Computed values

formula & system & method & remark & Fermi energy, from the orthorhombic Hf$_{0.5}$Zr$_{0.5}$O$_{2}$ VBM, at which charge states 0 and -1 are equally stable [eV] \\
\hline
H interstitial defect in the vicinity of the orthorhombic Hf$_{0.5}$Zr$_{0.5}$O$_{2}$(100)/a-Al$_{2}$O$_{3}$ interface & 0.1 Å deep in the amorphous Al$_{2}$O$_{3}$ measured from interface #1, number of bonds: 1 to O for charge +1 e, 2 to Al for charge -1 e & HISS & one site in one model; a metastable level in HSE06; the H stays a proton, with its electrons on the stack's own atoms; its depth differs with its charge; the same calculation in HSE06 missed its lab check & 3.64 \\